Computed values

| Crystal | System | Theory | Remark | Result |
|---|---|---|---|---|
| amorphous In-Ga-Zn-O (In:Ga:Zn = 2:1:3) | O atom (neighbours Ga at 1.90 Å (which has 4 O), Zn at 1.91 Å (4 O), In at 2.08 Å (5 O); 3.68 Å from the defect) at interstitial H (charge -1; as H on metal; nearest metals Zn at 1.7 Å, Ga at 1.8 Å, In at 2.6 Å, Ga at 3.0 Å and Zn at 3.0 Å) | r2SCAN ΔSCF | not checked against measurements; a learned potential made the glass; usually not the lowest form at this charge; without the cell's charged background, about 0.2 eV higher per unit of positive charge | O 1s binding energy relative to the average for oxygen in the defect-free film -0.27 eV |
| amorphous In-Ga-Zn-O (In:Ga:Zn = 2:1:1) | O atom (neighbours Ga at 1.88 Å (which has 3 O), In at 2.10 Å (5 O), In at 2.15 Å (5 O); 3.01 Å from the defect) at an O vacancy with one H 2.3 Å away (charge -1; as H on metal; the missing O was bonded to 1 In and 2 Ga; the metals nearest to the vacant site are Ga at 1.7 Å, In at 1.7 Å, Ga at 2.2 Å, Zn at 3.2 Å and In at 3.2 Å) | HSE06 ΔSCF on r2SCAN geometries | not checked against measurements; a learned potential made the glass; it may ionize in a larger cell; metals trap two of the electrons, and in HSE06 such forms are almost never as stable as charge +1; without the cell's charged background, about 0.2 eV higher per unit of positive charge | O 1s binding energy relative to the average for oxygen in the defect-free film -0.25 eV |
| clean anatase TiO₂(101) | O atom (bonded to N) of intact adsorbed N2O, 0.86 nm⁻² coverage | HSE06 ΔSCF on r2SCAN+rVV10 geometries | not checked against measurements; less sure, as electrons probably drifted into a level that the hole pulls down | EB(O 1s) − EB(O 1s, O bonded to N in N₂O gas) -0.88 eV |
| bare Al(111) slab | O atom (in O3Ru; bonded to Ru) of reacted RuO4 (split into O3Ru (on Al) and O (on Al)), 0.91 nm⁻² coverage | RPBE ΔSCF on r2SCAN+rVV10 geometries | not checked against measurements; other products may be lower | ΔBE(O 1s) vs. O bonded to Ru in RuO₄(g) (adsorbate-free surface work function Φ added) -5.70 eV |
| hydroxylated monoclinic HfO2(-111), with 2.3 terminal OH and 2.3 bridging OH per nm² | O atom (in C2CoNO3; bonded to C; one of 2 alike) of the adsorbed product of the step Co(CO)3(NO) → Co(CO)2(NO)* + CO, coverage 0.76 per nm² | r2SCAN ΔSCF on r2SCAN+rVV10 geometries | not checked against measurements; the product may have lower forms; less sure, as electrons probably drifted into a level that the hole pulls down | EB(O 1s) − EB(O 1s, O bonded to C in Co(CO)₃(NO) gas) -1.83 eV; final-state relaxation contribution to the O 1s chemical shift from oxygen bonded to carbon in the free Co(CO)₃(NO) molecule -1.24 eV |
| amorphous Ga-Zn mixed oxide with a molar Ga-to-Zn ratio of 5:1 | O atom (neighbours Ga at 1.89 Å (which has 4 O), Ga at 1.93 Å (4 O), Ga at 2.07 Å (4 O); 3.15 Å from the defect) at an O vacancy (charge +2; the missing O was bonded to 2 Ga and 2 Zn; nearest metals Ga at 2.2 Å, Ga at 2.4 Å, Zn at 2.5 Å, Zn at 2.8 Å and Ga at 3.4 Å) | LAK ΔSCF on r2SCAN geometries | not checked against measurements; a learned potential made the glass; without the cell's charged background, about 0.2 eV higher per unit of positive charge | O 1s binding energy relative to the average for oxygen in the defect-free film 0.91 eV |
| amorphous In-Ga mixed oxide with a molar In-to-Ga ratio of 1:1 | O atom (neighbours In at 2.04 Å (which has 5 O), In at 2.05 Å (5 O), In at 2.22 Å (5 O); 2.55 Å from the defect) at an O vacancy holding one H (charge -1; as H on metal; the missing O was bonded to 3 In and 1 Ga; nearest metals In at 1.6 Å, Ga at 1.7 Å, In at 2.4 Å, In at 2.4 Å and Ga at 3.6 Å) | r2SCAN ΔSCF | not checked against measurements; a learned potential made the glass; metals trap two of the electrons, and in HSE06 such forms are almost never as stable as charge +1; without the cell's charged background, about 0.2 eV higher per unit of positive charge | O 1s binding energy relative to the average for oxygen in the defect-free film -0.68 eV |
| amorphous ZrO2 on amorphous Al2O3 | O atom (bonded to 3 Zr at 2.01 to 2.17 Å; 2.4 Å from the defect's centre; 1.5 Å into the amorphous ZrO2 from the interface) at an O vacancy (charge -1; spin moment 1 μB; 0.1 Å into the amorphous Al2O3 from the interface) in a stack | PBEsol ΔSCF on HSE06 geometries | atoms' shifts narrowly missed their lab check; one small model of the interface; the mean of any spin-split line | O 1s binding energy shift relative to the average inside the defect-free amorphous ZrO₂ -0.48 eV |
| amorphous In-Ga-Zn oxide (In:Ga:Zn = 1:4:1) | O atom (neighbours Ga at 1.81 Å (which has 4 O), Ga at 1.92 Å (6 O), Ga at 1.94 Å (5 O)), defect-free, quenched sample 4 | HSE06 ΔSCF on r2SCAN geometries | not checked against measurements; a learned potential made the glass | O 1s binding energy relative to the average for oxygen in the defect-free film 0.17 eV |
| (100)-oriented orthorhombic Hf₀.₅Zr₀.₅O₂ on amorphous SiO₂ | O atom (bonded to 1 Si at 1.64 Å, 1 Hf at 2.15 Å and 1 Zr at 2.21 Å; 3.0 Å from the defect's centre; 0.1 Å into the orthorhombic Hf0.5Zr0.5O2 from the interface) at an O vacancy with added F (charge +1; 0.7 Å into the orthorhombic Hf0.5Zr0.5O2 from the interface) in a stack | HSE06 ΔSCF | atoms' shifts narrowly missed their lab check; one small model of the interface; the alloy is an ordered stand-in | oxygen 1s binding-energy shift relative to the mean line inside defect-free orthorhombic Hf₀.₅Zr₀.₅O₂ 0.84 eV |
| gallium(III) nitride | complex of a substitutional In impurity at the Ga site and a substitutional O impurity at the N site (In(Ga)–O(N)), charge +1, atom: O with 3 Ga at 2.00 to 2.02 Å and 1 In at 2.17 Å, part of the defect | PBEsol ΔSCF on r2SCAN geometries | such values missed their lab check | O 1s binding energy minus that of oxygen substituting for nitrogen in charge state +1 -0.08 eV |
| amorphous In-Zn mixed oxide with a molar In-to-Zn ratio of 5:1 | O atom (neighbours Zn at 2.04 Å (which has 4 O), In at 2.07 Å (5 O), In at 2.16 Å (6 O), In at 2.52 Å (6 O); 2.38 Å from the defect) at an O vacancy (charge +2; the missing O was bonded to 4 In; nearest metals In at 2.4 Å, In at 2.4 Å, In at 2.5 Å, In at 2.6 Å and Zn at 3.7 Å) | r2SCAN ΔSCF | not checked against measurements; a learned potential made the glass; without the cell's charged background, about 0.2 eV higher per unit of positive charge | O 1s binding energy relative to the average for oxygen in the defect-free film 0.04 eV |
| bare Co(0001) slab | O atom (in CO; bonded to C) of the adsorbed product of the step Mo(CO)6 → Mo(CO)5* + CO*, 1.19 nm⁻² coverage | r2SCAN ΔSCF on r2SCAN+rVV10 geometries | not checked against measurements; the product may have lower forms | O 1s XPS chemical shift (work function of the adsorbate-free surface added) from O bound to C in gas-phase molybdenum hexacarbonyl -4.04 eV; initial-state part of the O 1s shift (relative to O bonded to C in gaseous hexacarbonylmolybdenum, after adding the adsorbate-free surface's work function) -0.99 eV; final-state (screening) part of the O 1s shift (relative to O bonded to C in gaseous hexacarbonylmolybdenum, after adding the adsorbate-free surface's work function) -3.05 eV |
| gaseous acetaldehyde (MeCHO) | O atom (bonded to C), isolated molecule | all-electron r2SCAN ΔSCF on r2SCAN+rVV10 geometries | - | O 1s BE shift from O with 2 bonded H neighbors in H₂O vapor -1.45 eV |
| amorphous HfO₂/monolayer WSe₂ stack | O atom (bonded to 3 Hf at 2.04 to 2.16 Å; 3.1 Å from the defect's centre; 6.1 Å into the amorphous HfO2 from the other interface) at an O vacancy (charge 0; 6.4 Å into the amorphous HfO2 from the interface) in a stack | r2SCAN ΔSCF on HSE06+D3(BJ) geometries | atoms' shifts narrowly missed their lab check; one small model of the interface | O 1s binding energy shift relative to the average inside the defect-free amorphous HfO₂ -0.06 eV |
| hydroxylated monoclinic ZrO₂ (001) facet with 7.5 μ-OH groups per nm² | O atom (in C5H7O2; bonded to C; accepting 2 H bonds from O) of reacted acetylacetone (enol) (split into C5H7O2 (on Zr) and H (on O)), 0.93 nm⁻² coverage | HSE06 ΔSCF on r2SCAN+rVV10 geometries | not checked against measurements; other products may be lower | O 1s binding energy shift relative to O bonded to C in gas-phase acetylacetone -1.16 eV |